| compound | case | functional | remark | result |
|---|---|---|---|---|
| amorphous SiO2 with a surface OH density of 4.1 nm⁻² | etch step (*O)2SiF2 + PF5(g) → (*O)SiF3 + *OPF4 (PF5 breaking the Si-O back bond; once the site has reacted with 1 HF), at the Si that starts bonded to F at 1.57, F at 1.58, O at 1.59 and O at 1.61 Å, whose 1.59 Å bond breaks, 1.45 nm² cell | r²SCAN+rVV10 | one patch of a glass that a learned potential made; one site of one small amorphous model; the surface is metastable, as it has a lower form | pre-reaction highest occupied energy level of the slab with respect to vacuum -8.03 eV; lowest unoccupied orbital energy of the initial slab on the absolute vacuum scale -1.70 eV; difference in outward supercell dipole between the transition state and the starting surface (TS minus surface) -0.13 e Å |
| initially bare Si(100), with buckled dimers (p(2×2)), after adsorbing 1.7 F per nm² | 1.18 nm² cell | r²SCAN+rVV10 | this method missed its lab check on level shifts | E_HOMO of the slab (vs. vacuum level) -5.64 eV; LUMO energy of the slab with respect to the vacuum level -5.10 eV |
| β-Si3N4(0001) surface with 6.0 NH2 groups and 6.0 NH groups per nm² | etch step (*N)2TiF2 + HF(g) → (*N)TiF3 + *NH (HF breaking the Ti-N back bond; once the site has reacted with 1 HF; Ti in place of the reacting Si atom; the site also has a dative bond to *NH2), 1.50 nm² cell | r²SCAN+rVV10 | - | pre-reaction highest occupied energy level of the slab with respect to vacuum -4.66 eV; lowest unoccupied orbital energy of the initial slab on the absolute vacuum scale -2.15 eV |